formula & functional & log10 of the forward rate coefficient in s⁻¹ at 200 °C & log10 of the forward rate coefficient in s⁻¹ at 300 °C & log10 of the forward rate coefficient in s⁻¹ at 400 °C & log10 of the reverse rate constant in s⁻¹ at 300 °C, per site at unit coverages \\
\hline
reaction Mo(cyclo[C(CH2CH2)CHCHCHCH])(EtCp)* → Mo(EtCp)* + cyclo[C(CH2CH2)CHCHCHCH]* on Mo(110) & harmonic transition-state theory on RPBE//rev-vdW-DF2 & 12.1 & 12.4 & 12.6 & 11.9 \\
elementary step cyclo[C(CC)CCCHCHCH]* → cyclo[CCCCHCHCH]* + C2* over Ru(10$\bar{1}$5) & harmonic transition-state theory on RPBE//rev-vdW-DF2 & 0.1 & 2.5 & 4.2 & 0.3 \\